r2SCAN+rVV10 run on pristine monoclinic HfO2(-111), surface Hf atom (bonded to 6 O, and to F of the adsorbate; 0.9 Å below the adsorbate-free surface's top heavy atom; one of 2 alike) beside reacted hexafluorobutadiene (split into C4F5 (on Hf and O) and F (on Hf)), surface coverage 0.76 nm⁻² (remark: other products may be lower) finished: min. Hf-O bond distance = 2.10 Å, longest Hf-O bond distance = 2.34 Å, Hf–F(ads) bond length = 1.93 Å